First-principles data

rigid-ion Morse (force field) gives Li2GeO3 [Cmc21] (+1% biaxial strain in the (010) plane, other dimensions held) (remark: without LO-TO splitting) a top zone-centre optical mode of 910 cm-1.
PBEsol+D3 gives CdZnTe2 [P3m1, no. 156] (remark: without LO-TO splitting) a top zone-centre optical mode of 182 cm-1.
DFT-PBE predicts that Hg2SeTe [R3m, no. 160] (remark: without LO-TO splitting) has a top zone-centre optical mode of 149 cm-1.
PET-OMat-S (machine-learned potential) predicts that MgZrHg6 [P-6m2] (remark: without LO-TO splitting) has a top zone-centre optical mode of 173 cm-1.